| compound | functional | Si 2p core-level shift of the right atom [eV] |
|---|---|---|
| F–Si–Si–H dimers at +1% strain | Quantum ESPRESSO (PBE, equivalent core) | 0.13 |
| H–Si–Si(CH2)–H dimers | Quantum ESPRESSO (PBE, equivalent core) | 0.19 |
| Si–CH2–Si dimer capped with Cl (left) and Br (right) at +1 percent applied strain | r2SCAN ΔSCF with a full core hole | 0.81 |
| H3CO–Si(μ-NH)Si–H surface dimer (strain ε = +2%) | VASP (PBE, initial state) | 0.21 |
| F–Si(O)–Si–SH dimers at +1% strain | VASP (PBE, initial state) | 0.21 |
| Br–Si–NH–Si–F dimers at +2% strain | Quantum ESPRESSO (PBE, equivalent core) | 1.56 |
| +0.5% strained F-Si(O)(O)-S-Si-OH dimer | Quantum ESPRESSO (PBE, equivalent core) | 1.41 |
| surface with F–Si(O)(O)–Si–H dimers under +1% strain | Quantum ESPRESSO (PBE, equivalent core) | 0.39 |
| H3C–Si–Si–H dimer with S inserted into the dimer bond | VASP (PBE, half hole) | 0.59 |
| H2N–Si–NH–Si–Cl surface dimer | Quantum ESPRESSO (PBE, equivalent core) | 1.28 |
| HO–Si–CH2–Si–Cl surface dimer | Quantum ESPRESSO (PBE, equivalent core) | 0.89 |
| Br–Si–Si–Cl surface dimer under +1.5% strain | Quantum ESPRESSO (PBE, equivalent core) | 0.67 |